DFT results

[rVV10] HfSeTe in P3m1, +2% isotropic strain within the (0001) plane: strain energy per atom = 6.305 meV per atom, mean in-plane stress (negative in compression) = 1.824 GPa